Relaxed structures from a DFT study of these cases:
- H2 adsorbed on a full inhibitor layer of butylamine (bound by BuNH2 → C4H10N* + ½ H2; 5.6 per nm²) on bare TiN(100)
- the reaction C4H10N* + H2 → BuNH2 + H* at a full inhibitor layer of butylamine (bound by BuNH2 → C4H10N* + ½ H2; 5.6 per nm²) on bare TiN(100)

They can include metastable forms and reference structures, such as a clean host or a free molecule. Learned potentials proposed many of the starting structures, and made any amorphous part.

A slab (C36H91N89Ti80), relaxed in r2SCAN+rVV10 with the first 80 atoms held:
296
Lattice="13.3585 0 0 0 13.3585 0 0 0 30" pbc="T T F"
N 0 0 6
N 6.679 0 6
Ti 4.676 0.668 6
Ti 11.355 0.668 6
N 2.672 1.336 6
N 9.351 1.336 6
Ti 0.668 2.004 6
Ti 7.347 2.004 6
N 5.343 2.672 6
N 12.023 2.672 6
Ti 3.34 3.34 6
Ti 10.019 3.34 6
N 1.336 4.008 6
N 8.015 4.008 6
Ti 6.011 4.676 6
Ti 12.691 4.676 6
N 4.008 5.343 6
N 10.687 5.343 6
Ti 2.004 6.011 6
Ti 8.683 6.011 6
N 0 6.679 6
N 6.679 6.679 6
Ti 4.676 7.347 6
Ti 11.355 7.347 6
N 2.672 8.015 6
N 9.351 8.015 6
Ti 0.668 8.683 6
Ti 7.347 8.683 6
N 5.343 9.351 6
N 12.023 9.351 6
Ti 3.34 10.019 6
Ti 10.019 10.019 6
N 1.336 10.687 6
N 8.015 10.687 6
Ti 6.011 11.355 6
Ti 12.691 11.355 6
N 4.008 12.023 6
N 10.687 12.023 6
Ti 2.004 12.691 6
Ti 8.683 12.691 6
Ti 0 0 8.112
Ti 6.679 0 8.112
N 4.676 0.668 8.112
N 11.355 0.668 8.112
Ti 2.672 1.336 8.112
Ti 9.351 1.336 8.112
N 0.668 2.004 8.112
N 7.347 2.004 8.112
Ti 5.343 2.672 8.112
Ti 12.023 2.672 8.112
N 3.34 3.34 8.112
N 10.019 3.34 8.112
Ti 1.336 4.008 8.112
Ti 8.015 4.008 8.112
N 6.011 4.676 8.112
N 12.691 4.676 8.112
Ti 4.008 5.343 8.112
Ti 10.687 5.343 8.112
N 2.004 6.011 8.112
N 8.683 6.011 8.112
Ti 0 6.679 8.112
Ti 6.679 6.679 8.112
N 4.676 7.347 8.112
N 11.355 7.347 8.112
Ti 2.672 8.015 8.112
Ti 9.351 8.015 8.112
N 0.668 8.683 8.112
N 7.347 8.683 8.112
Ti 5.343 9.351 8.112
Ti 12.023 9.351 8.112
N 3.34 10.019 8.112
N 10.019 10.019 8.112
Ti 1.336 10.687 8.112
Ti 8.015 10.687 8.112
N 6.011 11.355 8.112
N 12.691 11.355 8.112
Ti 4.008 12.023 8.112
Ti 10.687 12.023 8.112
N 2.004 12.691 8.112
N 8.683 12.691 8.112
N 13.357 0 10.235
Ti 4.663 0.668 10.232
Ti 11.349 0.663 10.232
N 2.668 1.334 10.249
N 9.349 1.338 10.233
Ti 0.663 2.005 10.232
Ti 7.331 1.964 10.219
N 5.345 2.678 10.239
Ti 3.339 3.331 10.231
Ti 10.053 3.327 10.219
N 1.338 4.008 10.236
Ti 5.976 4.718 10.23
Ti 12.697 4.681 10.232
N 10.681 5.344 10.235
Ti 2.016 6.01 10.24
Ti 8.67 6.06 10.223
N 6.679 6.682 10.234
Ti 11.36 7.342 10.234
Ti 4.702 7.351 10.243
N 2.677 8.013 10.24
Ti 0.665 8.683 10.229
Ti 7.335 8.662 10.24
N 12.022 9.35 10.236
Ti 3.336 10.018 10.229
Ti 10.016 10.012 10.232
N 1.335 10.686 10.248
N 8.013 10.682 10.239
Ti 6.012 11.359 10.233
Ti 12.69 11.354 10.228
N 4.006 12.021 10.236
N 10.686 12.019 10.25
Ti 2.003 12.689 10.229
Ti 8.691 12.692 10.229
N 12.027 2.671 10.255
N 8.011 4.009 10.256
N 4.003 5.347 10.258
N 0.005 6.678 10.255
N 9.354 8.022 10.251
N 5.344 9.354 10.251
N 6.674 13.351 10.255
Ti 9.345 1.333 12.219
Ti 5.34 2.666 12.223
Ti 1.335 4.002 12.221
Ti 8.01 4.007 12.219
Ti 10.683 5.34 12.217
Ti 2.671 8.017 12.222
Ti 12.024 9.352 12.219
Ti 8.017 10.686 12.22
Ti 3.998 12.022 12.22
Ti 13.356 13.354 12.217
N 4.665 0.67 12.332
N 11.351 0.664 12.337
N 0.669 1.999 12.323
N 7.35 2.014 12.349
N 3.337 3.326 12.308
N 9.996 3.342 12.337
N 12.689 4.672 12.342
N 2.01 6.007 12.338
N 8.696 5.999 12.321
N 11.36 7.345 12.321
N 4.67 7.365 12.341
N 0.668 8.685 12.334
N 7.364 8.699 12.305
N 3.335 10.023 12.306
N 10.02 10.021 12.337
N 6.005 11.35 12.346
N 12.69 11.354 12.312
N 1.998 12.686 12.327
N 8.686 12.687 12.312
N 6.012 4.67 12.365
Ti 6.694 6.684 12.398
Ti 6.678 0.009 12.572
Ti 2.669 1.345 12.597
Ti 12.014 2.681 12.581
Ti 4.02 5.336 12.62
Ti 0.005 6.688 12.594
Ti 9.364 8.021 12.615
Ti 5.338 9.368 12.599
Ti 1.336 10.691 12.585
Ti 10.687 12.026 12.591
H 6.88 6.735 14.152
N 6.743 0.027 14.493
N 2.628 1.351 14.519
N 12.006 2.669 14.507
N 3.935 5.237 14.531
N 0.053 6.717 14.52
N 9.428 8.008 14.522
N 5.407 9.338 14.507
N 1.387 10.682 14.501
N 10.736 12.005 14.511
H 8.457 1.158 14.809
H 1.781 0.967 14.931
H 3 5.038 14.882
H 8.625 7.514 14.914
H 4.957 8.51 14.896
H 7.007 10.604 14.913
H 12.381 13.199 14.949
H 11.297 2.092 14.952
H 0.198 3.957 15.006
H 12.641 6.258 14.998
H 1.76 7.824 14.96
H 11.138 9.064 15.044
H 0.689 10.106 14.963
H 10.04 11.427 14.976
H 3.007 11.9 14.96
H 6.016 12.897 15.009
H 4.379 2.294 15.117
H 5.851 5.594 15.208
C 7.745 0.546 15.388
C 6.387 9.855 15.432
C 2.376 11.142 15.449
C 3.602 1.644 15.543
C 12.904 3.216 15.492
C 1.055 7.145 15.465
C 10.394 8.401 15.514
C 11.725 12.471 15.454
C 4.896 5.245 15.611
H 7.069 9.053 15.749
H 3.058 10.326 15.736
H 1.665 6.297 15.817
H 12.387 11.651 15.776
H 8.353 13.095 15.821
H 4.13 0.729 15.867
H 0.219 2.443 15.895
H 10.965 7.533 15.884
H 5.061 4.228 16.004
H 6.689 2.284 16.087
H 11.612 4.744 16.304
H 10.555 0.661 16.382
H 4.196 7.129 16.369
H 13.298 8.746 16.384
H 9.232 9.996 16.376
H 5.176 11.378 16.35
H 1.226 12.672 16.429
C 7.173 1.398 16.516
H 2.614 3.306 16.488
C 12.181 3.875 16.663
C 0.479 7.843 16.692
C 9.782 9.112 16.718
C 5.772 10.513 16.665
C 1.751 11.75 16.702
C 11.114 13.128 16.688
C 2.988 2.314 16.771
C 4.479 6.147 16.768
H 6.38 0.827 17.016
H 9.026 2.356 17.034
H 11.433 3.17 17.049
H 2.105 1.733 17.073
H 13.082 7.185 17.14
H 5.059 9.811 17.116
H 0.978 11.063 17.07
H 10.369 12.442 17.114
H 3.572 5.741 17.237
H 9.03 8.449 17.17
H 7.54 11.594 17.235
H 12.884 0.806 17.331
H 6.45 6.76 17.345
H 2.275 8.859 17.306
H 11.538 10.193 17.325
H 0.534 4.951 17.405
H 3.542 12.675 17.44
C 8.222 1.807 17.54
H 4.837 2.964 17.662
C 1.527 8.185 17.743
C 6.802 10.931 17.704
C 12.134 0.129 17.759
C 13.115 4.28 17.794
C 5.567 6.316 17.819
C 10.808 9.508 17.772
C 2.748 12.023 17.819
H 8.684 0.904 17.954
C 3.93 2.431 17.961
H 2.07 7.274 18.016
H 7.357 10.045 18.029
H 12.678 12.583 18.05
H 11.374 8.62 18.072
H 3.239 11.084 18.097
H 0.284 3.389 18.154
H 5.875 5.328 18.18
H 4.256 1.428 18.263
H 7.236 3.585 18.284
H 11.858 5.845 18.623
H 5.67 12.537 18.633
H 10.992 1.692 18.745
C 7.661 2.656 18.67
H 4.799 8.16 18.665
H 9.627 11.051 18.748
H 1.638 0.246 18.811
H 0.376 9.721 18.764
H 2.965 4.145 18.875
C 6.198 11.623 18.918
C 11.516 0.767 18.995
C 12.386 4.945 18.952
C 5.12 7.17 18.999
C 0.933 8.81 18.998
C 10.193 10.153 19.007
C 3.292 3.138 19.149
C 2.12 12.654 19.054
H 6.868 2.125 19.202
H 8.433 2.92 19.396
H 11.64 4.27 19.381
H 5.478 10.973 19.422
H 10.789 0.094 19.46
H 2.414 2.594 19.508
H 4.275 6.709 19.517
H 0.238 8.12 19.484
H 9.503 9.467 19.505
H 1.358 12 19.486
H 6.966 11.895 19.646
H 12.276 1.004 19.743
H 13.074 5.233 19.75
H 5.923 7.307 19.726
H 1.708 9.07 19.722
H 10.96 10.438 19.731
H 2.868 12.848 19.826
H 3.99 3.231 19.984

A slab (C36H91N89Ti80), relaxed in r2SCAN+rVV10 with the first 80 atoms held:
296
Lattice="13.3585 0 0 0 13.3585 0 0 0 30" pbc="T T F"
N 0 0 6
N 6.679 0 6
Ti 4.676 0.668 6
Ti 11.355 0.668 6
N 2.672 1.336 6
N 9.351 1.336 6
Ti 0.668 2.004 6
Ti 7.347 2.004 6
N 5.343 2.672 6
N 12.023 2.672 6
Ti 3.34 3.34 6
Ti 10.019 3.34 6
N 1.336 4.008 6
N 8.015 4.008 6
Ti 6.011 4.676 6
Ti 12.691 4.676 6
N 4.008 5.343 6
N 10.687 5.343 6
Ti 2.004 6.011 6
Ti 8.683 6.011 6
N 0 6.679 6
N 6.679 6.679 6
Ti 4.676 7.347 6
Ti 11.355 7.347 6
N 2.672 8.015 6
N 9.351 8.015 6
Ti 0.668 8.683 6
Ti 7.347 8.683 6
N 5.343 9.351 6
N 12.023 9.351 6
Ti 3.34 10.019 6
Ti 10.019 10.019 6
N 1.336 10.687 6
N 8.015 10.687 6
Ti 6.011 11.355 6
Ti 12.691 11.355 6
N 4.008 12.023 6
N 10.687 12.023 6
Ti 2.004 12.691 6
Ti 8.683 12.691 6
Ti 0 0 8.112
Ti 6.679 0 8.112
N 4.676 0.668 8.112
N 11.355 0.668 8.112
Ti 2.672 1.336 8.112
Ti 9.351 1.336 8.112
N 0.668 2.004 8.112
N 7.347 2.004 8.112
Ti 5.343 2.672 8.112
Ti 12.023 2.672 8.112
N 3.34 3.34 8.112
N 10.019 3.34 8.112
Ti 1.336 4.008 8.112
Ti 8.015 4.008 8.112
N 6.011 4.676 8.112
N 12.691 4.676 8.112
Ti 4.008 5.343 8.112
Ti 10.687 5.343 8.112
N 2.004 6.011 8.112
N 8.683 6.011 8.112
Ti 0 6.679 8.112
Ti 6.679 6.679 8.112
N 4.676 7.347 8.112
N 11.355 7.347 8.112
Ti 2.672 8.015 8.112
Ti 9.351 8.015 8.112
N 0.668 8.683 8.112
N 7.347 8.683 8.112
Ti 5.343 9.351 8.112
Ti 12.023 9.351 8.112
N 3.34 10.019 8.112
N 10.019 10.019 8.112
Ti 1.336 10.687 8.112
Ti 8.015 10.687 8.112
N 6.011 11.355 8.112
N 12.691 11.355 8.112
Ti 4.008 12.023 8.112
Ti 10.687 12.023 8.112
N 2.004 12.691 8.112
N 8.683 12.691 8.112
N -0.001 0 10.237
Ti 4.674 0.671 10.237
Ti 11.352 0.665 10.232
N 9.35 1.336 10.236
Ti 0.665 2.005 10.235
Ti 7.346 1.999 10.23
N 5.344 2.672 10.24
Ti 3.342 3.338 10.236
Ti 10.022 3.337 10.229
N 1.336 4.007 10.239
N 8.016 4.009 10.236
Ti 6.01 4.677 10.23
Ti 12.69 4.68 10.233
N 10.686 5.342 10.238
Ti 2.004 6.01 10.233
Ti 8.685 6.019 10.23
N 6.679 6.679 10.237
Ti 4.676 7.349 10.231
Ti 11.356 7.344 10.233
N 2.671 8.015 10.236
N 9.352 8.016 10.25
Ti 0.666 8.684 10.232
Ti 7.346 8.683 10.23
N 12.022 9.351 10.237
Ti 3.336 10.02 10.23
Ti 10.017 10.014 10.235
N 8.014 10.686 10.235
Ti 6.009 11.355 10.23
Ti 12.688 11.355 10.233
N 4.006 12.024 10.238
Ti 2.002 12.692 10.233
Ti 8.684 12.688 10.23
N 2.671 1.337 10.256
N 12.023 2.672 10.252
N 4.007 5.343 10.253
N 0.001 6.679 10.252
N 5.342 9.351 10.25
N 1.334 10.687 10.252
N 10.685 12.02 10.251
N 6.677 13.357 10.252
Ti 9.344 1.332 12.223
Ti 5.352 2.672 12.231
Ti 1.333 4.008 12.224
Ti 10.684 5.343 12.227
Ti 6.678 6.682 12.224
Ti 2.67 8.014 12.22
Ti 12.018 9.347 12.221
Ti 8.011 10.68 12.22
Ti 4.004 12.021 12.222
Ti 13.352 13.357 12.221
N 4.676 0.666 12.33
N 11.351 0.662 12.327
N 0.66 2.004 12.332
N 7.352 2.009 12.333
N 3.339 3.342 12.343
N 10.013 3.334 12.324
N 6.025 4.677 12.321
N 12.692 4.68 12.332
N 2.009 6.011 12.318
N 8.68 6.019 12.335
N 11.363 7.344 12.314
N 4.673 7.35 12.338
N 0.665 8.683 12.338
N 7.35 8.683 12.309
N 3.338 10.019 12.312
N 10.012 10.01 12.347
N 6.007 11.353 12.335
N 12.686 11.353 12.32
N 1.999 12.689 12.337
N 8.683 12.685 12.313
Ti 8.02 4.014 12.449
Ti 6.676 0 12.582
Ti 2.672 1.342 12.591
Ti 12.015 2.681 12.58
Ti 4.014 5.345 12.583
Ti 0.004 6.683 12.591
Ti 9.351 8.008 12.6
Ti 5.34 9.355 12.58
Ti 1.336 10.692 12.587
Ti 10.683 12.029 12.591
H 8.088 4.087 14.214
N 6.774 0.055 14.499
N 2.687 1.337 14.516
N 11.963 2.727 14.5
N 4.141 5.333 14.502
N 0.084 6.667 14.513
N 9.425 7.911 14.521
N 5.419 9.361 14.496
N 1.388 10.682 14.507
N 10.71 12.039 14.511
H 8.62 0.99 14.678
H 5.787 6.565 14.821
H 7.019 10.646 14.828
H 11.111 2.378 14.932
H 1.763 7.825 14.923
H 11.035 9.156 14.946
H 3.007 11.909 14.946
H 1.933 0.832 14.974
H 4.355 2.484 14.989
H 0.275 3.842 15.039
H 3.489 4.748 15.017
H 12.736 6.116 14.993
H 8.84 7.2 14.956
H 4.76 8.778 15.006
H 0.689 10.112 14.977
H 9.951 11.555 14.985
H 12.352 13.232 14.965
H 6.012 13.045 15.061
C 7.791 0.658 15.325
C 5.193 5.813 15.368
C 1.1 7.11 15.438
C 6.423 9.901 15.381
C 2.374 11.159 15.448
C 3.663 1.784 15.479
H 6.893 2.597 15.459
C 12.908 3.153 15.501
C 10.407 8.409 15.457
C 11.7 12.493 15.459
H 5.899 5.006 15.627
H 1.753 6.276 15.748
H 7.134 9.123 15.698
H 4.293 0.95 15.833
H 11.092 7.608 15.774
H 3.057 10.351 15.754
H 12.364 11.669 15.768
H 0.148 2.306 15.878
H 8.249 13.276 15.999
C 7.322 1.854 16.142
H 9.275 2.713 16.215
H 11.688 4.723 16.335
H 5.242 11.452 16.282
H 10.557 0.685 16.41
H 2.487 3.356 16.369
H 4.014 7.301 16.373
H 13.32 8.67 16.389
H 9.206 9.924 16.398
H 1.181 12.673 16.405
C 4.661 6.458 16.644
C 5.832 10.587 16.608
C 3.039 2.464 16.695
C 12.239 3.839 16.688
C 0.525 7.777 16.683
C 9.802 9.057 16.701
C 1.756 11.786 16.694
C 11.085 13.131 16.701
H 6.527 1.536 16.828
C 8.466 2.486 16.921
H 7.774 4.522 16.897
H 2.284 1.789 17.121
H 11.478 3.161 17.096
H 13.146 7.097 17.13
H 6.391 7.649 17.102
H 5.118 9.902 17.084
H 1.023 11.08 17.108
H 7.67 11.576 17.115
H 10.317 12.45 17.097
H 4.007 5.737 17.152
H 9.096 8.349 17.158
H 4.816 3.489 17.339
H 2.299 8.829 17.295
H 11.549 10.173 17.27
H 12.869 0.743 17.405
H 0.62 4.895 17.387
H 3.511 12.838 17.353
H 8.864 1.761 17.64
C 8.077 3.772 17.631
C 5.746 6.92 17.607
C 6.879 11.014 17.626
C 1.57 8.135 17.731
C 10.844 9.47 17.731
C 12.092 0.077 17.8
C 4.05 2.834 17.771
C 13.211 4.225 17.793
C 2.772 12.142 17.769
H 6.389 6.071 17.862
H 2.135 7.234 17.997
H 11.436 8.593 18.013
H 7.362 10.121 18.037
H 3.331 11.241 18.043
H 4.577 1.929 18.094
H 0.385 3.328 18.13
H 12.604 12.51 18.085
H 8.911 4.183 18.206
H 7.242 3.611 18.319
H 5.86 12.777 18.371
H 2.873 4.413 18.689
H 11.975 5.779 18.672
H 4.53 8.38 18.662
H 9.665 10.991 18.741
H 1.597 0.306 18.782
H 10.982 1.661 18.789
H 0.401 9.651 18.76
C 6.312 11.859 18.758
C 5.178 7.528 18.883
C 11.459 0.709 19.033
C 3.409 3.505 18.979
C 12.521 4.883 18.98
C 0.968 8.745 18.99
C 10.244 10.096 18.983
C 2.147 12.75 19.017
H 5.537 11.316 19.305
H 11.798 4.202 19.436
H 4.576 6.796 19.428
H 10.691 0.055 19.455
H 2.686 2.839 19.457
H 0.281 8.044 19.472
H 9.57 9.397 19.485
H 1.442 12.054 19.48
H 7.087 12.144 19.472
H 5.969 7.875 19.551
H 4.155 3.781 19.727
H 1.741 9.009 19.716
H 11.02 10.383 19.697
H 12.202 0.898 19.811
H 13.237 5.176 19.751
H 2.907 12.999 19.761

A slab (C40H100N90Ti80), relaxed in r2SCAN+rVV10 with the first 80 atoms held:
310
Lattice="13.3585 0 0 0 13.3585 0 0 0 30" pbc="T T F"
N 0 0 6
N 6.679 0 6
Ti 4.676 0.668 6
Ti 11.355 0.668 6
N 2.672 1.336 6
N 9.351 1.336 6
Ti 0.668 2.004 6
Ti 7.347 2.004 6
N 5.343 2.672 6
N 12.023 2.672 6
Ti 3.34 3.34 6
Ti 10.019 3.34 6
N 1.336 4.008 6
N 8.015 4.008 6
Ti 6.011 4.676 6
Ti 12.691 4.676 6
N 4.008 5.343 6
N 10.687 5.343 6
Ti 2.004 6.011 6
Ti 8.683 6.011 6
N 0 6.679 6
N 6.679 6.679 6
Ti 4.676 7.347 6
Ti 11.355 7.347 6
N 2.672 8.015 6
N 9.351 8.015 6
Ti 0.668 8.683 6
Ti 7.347 8.683 6
N 5.343 9.351 6
N 12.023 9.351 6
Ti 3.34 10.019 6
Ti 10.019 10.019 6
N 1.336 10.687 6
N 8.015 10.687 6
Ti 6.011 11.355 6
Ti 12.691 11.355 6
N 4.008 12.023 6
N 10.687 12.023 6
Ti 2.004 12.691 6
Ti 8.683 12.691 6
Ti 0 0 8.112
Ti 6.679 0 8.112
N 4.676 0.668 8.112
N 11.355 0.668 8.112
Ti 2.672 1.336 8.112
Ti 9.351 1.336 8.112
N 0.668 2.004 8.112
N 7.347 2.004 8.112
Ti 5.343 2.672 8.112
Ti 12.023 2.672 8.112
N 3.34 3.34 8.112
N 10.019 3.34 8.112
Ti 1.336 4.008 8.112
Ti 8.015 4.008 8.112
N 6.011 4.676 8.112
N 12.691 4.676 8.112
Ti 4.008 5.343 8.112
Ti 10.687 5.343 8.112
N 2.004 6.011 8.112
N 8.683 6.011 8.112
Ti 0 6.679 8.112
Ti 6.679 6.679 8.112
N 4.676 7.347 8.112
N 11.355 7.347 8.112
Ti 2.672 8.015 8.112
Ti 9.351 8.015 8.112
N 0.668 8.683 8.112
N 7.347 8.683 8.112
Ti 5.343 9.351 8.112
Ti 12.023 9.351 8.112
N 3.34 10.019 8.112
N 10.019 10.019 8.112
Ti 1.336 10.687 8.112
Ti 8.015 10.687 8.112
N 6.011 11.355 8.112
N 12.691 11.355 8.112
Ti 4.008 12.023 8.112
Ti 10.687 12.023 8.112
N 2.004 12.691 8.112
N 8.683 12.691 8.112
N 0.001 0.001 10.235
Ti 4.678 0.67 10.237
Ti 11.354 0.66 10.228
N 9.351 1.334 10.238
Ti 0.661 2.006 10.234
Ti 7.348 2.007 10.235
N 5.344 2.672 10.24
N 12.024 2.672 10.25
Ti 3.341 3.341 10.235
Ti 10.027 3.334 10.227
N 1.335 4.008 10.235
Ti 6.009 4.674 10.237
Ti 12.691 4.685 10.227
N 10.685 5.343 10.234
Ti 2.003 6.011 10.229
Ti 8.678 6.002 10.241
N 6.679 6.678 10.239
N 13.356 6.684 10.248
Ti 4.675 7.344 10.233
Ti 11.345 7.349 10.231
N 2.671 8.016 10.234
Ti 0.666 8.683 10.229
Ti 7.347 8.681 10.232
N 12.022 9.352 10.234
Ti 3.34 10.019 10.232
Ti 10.02 10.026 10.227
N 8.014 10.686 10.235
Ti 6.011 11.355 10.231
Ti 12.693 11.355 10.229
N 4.008 12.024 10.235
N 10.687 12.023 10.247
Ti 2.004 12.692 10.231
Ti 8.679 12.692 10.229
N 6.68 0.001 10.256
N 2.671 1.338 10.255
N 8.016 4.003 10.256
N 4.007 5.343 10.251
N 9.348 8.015 10.254
N 5.343 9.349 10.254
N 1.337 10.687 10.251
Ti 13.353 -0.001 12.219
Ti 9.361 1.322 12.222
Ti 5.341 2.677 12.229
Ti 1.33 4.011 12.218
Ti 10.683 5.347 12.217
Ti 6.679 6.669 12.221
Ti 2.666 8.013 12.216
Ti 12.022 9.353 12.216
Ti 8.013 10.69 12.218
Ti 4.007 12.021 12.218
N 4.679 0.667 12.318
N 11.355 0.659 12.327
N 0.655 2.007 12.34
N 3.336 3.341 12.339
N 10.036 3.33 12.315
N 6.009 4.68 12.321
N 12.696 4.692 12.311
N 2 6.013 12.308
N 8.679 5.997 12.348
N 4.669 7.338 12.333
N 11.343 7.351 12.326
N 0.664 8.684 12.335
N 7.346 8.681 12.333
N 3.34 10.017 12.32
N 10.025 10.034 12.32
N 6.007 11.348 12.329
N 12.697 11.354 12.309
N 2.002 12.69 12.332
N 8.685 12.688 12.315
N 7.354 2.003 12.372
Ti 6.684 0.001 12.592
Ti 2.673 1.341 12.578
Ti 12.016 2.687 12.575
Ti 8.029 3.975 12.586
Ti 4.002 5.353 12.594
Ti 13.356 6.688 12.578
Ti 9.353 8.034 12.578
Ti 5.345 9.356 12.583
Ti 1.337 10.695 12.583
Ti 10.689 12.024 12.585
N 2.73 1.313 14.499
N 12.006 2.824 14.499
N 8.059 3.981 14.534
N 3.984 5.332 14.518
N 0.028 6.692 14.499
N 9.368 8.156 14.496
N 5.329 9.313 14.513
N 1.367 10.701 14.509
N 10.756 12.035 14.503
N 6.697 13.226 14.514
H 0.454 3.799 14.902
H 3.289 4.722 14.942
H 1.641 7.921 14.947
H 4.528 8.84 14.923
H 5.969 12.619 14.885
H 12.328 13.336 14.899
H 2.013 0.761 14.963
H 4.411 2.452 14.952
H 11.109 2.78 14.976
H 7.613 5.979 14.996
H 12.691 6.111 14.959
H 5.557 6.571 15.044
H 8.506 7.876 14.953
H 11.113 9.169 15.004
H 0.627 10.18 14.972
H 10.095 11.433 14.988
H 3.033 11.856 14.97
H 7.546 3.274 15.05
H 9.299 5.57 15.097
H 7.058 10.302 15.102
H 8.378 0.91 15.154
C 8.297 5.174 15.32
C 3.735 1.735 15.445
C 13.087 3.134 15.407
C 0.997 7.181 15.448
C 11.725 12.578 15.425
C 7.654 0.182 15.546
C 4.924 5.801 15.507
C 10.369 8.502 15.472
C 6.299 9.63 15.529
C 2.351 11.146 15.465
H 0.305 2.233 15.672
H 4.374 0.892 15.751
H 5.601 4.99 15.818
H 1.67 6.376 15.776
H 10.939 7.615 15.801
H 2.988 10.312 15.802
H 12.432 11.801 15.756
H 8.253 12.655 15.821
H 6.851 8.729 15.857
H 10.538 0.761 16.343
H 2.605 3.298 16.391
H 12.052 4.724 16.393
H 13.161 8.719 16.368
H 9.204 10.066 16.381
H 1.204 12.721 16.388
H 3.728 7.309 16.465
H 5.193 11.211 16.479
H 6.528 1.698 16.572
C 3.135 2.386 16.686
C 12.593 3.812 16.676
C 4.263 6.396 16.748
C 0.363 7.83 16.676
C 9.776 9.185 16.7
C 1.739 11.814 16.693
C 11.095 13.227 16.654
C 6.995 0.735 16.807
C 8.155 5.019 16.831
C 5.681 10.273 16.766
H 6.171 0.063 17.084
H 2.366 1.712 17.087
H 11.847 3.158 17.143
H 9.636 3.494 17.143
H 7.291 4.378 17.055
H 3.495 5.696 17.104
H 12.976 7.135 17.087
H 9.042 8.502 17.15
H 4.877 9.616 17.128
H 0.973 11.143 17.105
H 10.352 12.534 17.069
H 12.861 0.898 17.324
H 1.037 4.833 17.253
H 10.231 5.134 17.288
H 7.917 6.002 17.255
H 2.127 8.859 17.347
H 11.525 10.275 17.305
H 4.933 3.345 17.371
H 3.526 12.801 17.371
C 9.386 4.485 17.537
H 6.03 7.351 17.517
H 7.455 11.201 17.536
C 12.103 0.222 17.738
H 8.739 1.578 17.739
C 0.305 4.149 17.7
C 4.152 2.688 17.776
C 1.368 8.184 17.762
C 10.802 9.581 17.751
C 2.753 12.139 17.781
C 5.235 6.691 17.884
C 6.673 10.521 17.891
C 7.932 0.885 17.996
H 0.855 3.24 17.958
H 11.373 8.695 18.042
H 12.64 12.672 18.033
H 4.655 1.757 18.054
H 1.903 7.275 18.055
H 7.181 9.583 18.139
H 3.269 11.218 18.072
H 5.728 5.76 18.183
H 8.417 13.282 18.197
H 10.94 1.775 18.719
H 9.619 11.114 18.739
H 1.612 0.349 18.764
H 3.057 4.269 18.793
H 12.489 5.648 18.751
H 4.086 8.264 18.85
H 0.221 9.743 18.756
H 5.505 12.027 18.928
C 11.471 0.854 18.971
C 3.549 3.32 19.023
C 9.218 4.437 19.048
C 13.093 4.763 18.971
C 0.748 8.817 19
C 10.184 10.212 18.991
C 2.132 12.779 19.016
H 6.747 2.335 19.094
C 4.574 7.32 19.104
C 6.028 11.094 19.146
C 7.226 1.367 19.257
H 8.361 3.826 19.333
H 10.746 0.176 19.429
H 9.053 5.443 19.447
H 2.799 2.663 19.472
H 10.099 4.027 19.544
H 12.449 4.049 19.49
H 3.81 6.66 19.522
H 0.024 8.142 19.465
H 9.492 9.521 19.48
H 1.4 12.11 19.476
H 6.447 0.665 19.564
H 5.295 10.398 19.562
H 12.224 1.098 19.724
H 0.525 5.062 19.663
H 1.509 9.053 19.747
H 10.949 10.491 19.719
H 4.314 3.516 19.779
H 2.889 13.013 19.767
H 5.304 7.523 19.89
H 6.772 11.299 19.919
H 7.925 1.474 20.089
